DFT results

Formula	Symmetry	Case	Theory	Result
VSbO<sub>5</sub>	P2<sub>1</sub>/m, monoclinic	(100) slab	r2SCAN+rVV10	semilocal ionization energy 8.88 eV; semilocal electron affinity χ = E<sub>vac</sub> − E<sub>C</sub> 6.44 eV
MgAl<sub>2</sub>Ta<sub>2</sub>WN<sub>6</sub>	Cmcm, orthorhombic	(310) slab	r2SCAN	WF 3.65 eV
Ni<sub>5</sub>Pt<sub>3</sub>	P3m1, trigonal	(0001) slab	r2SCAN	surface energy per unit area 1.28 J m-2
Rb3La2V3O12	C2/c	-	r2SCAN	total magnetic moment per atom 0.00 μB per atom
NiAg<sub>2</sub>Sn<sub>3</sub>	P6<sub>3</sub>/mmc, hexagonal	(21-30) slab, spin polarization neglected	r2SCAN+rVV10	surface energy per unit area 0.99 J m-2
Fe<sub>2</sub>VAl	P-3m1, trigonal	-	r2SCAN	total magnetic moment per atom 0.00 μB per atom
Ti<sub>2</sub>Si<sub>3</sub>Se	Cmcm, orthorhombic	-	r2SCAN+rVV10	mean atomic volume 15.1 Å³/atom
NaBa4B3N6	Im-3m	(100) surface	r2SCAN	surface energy per unit area 0.79 J m-2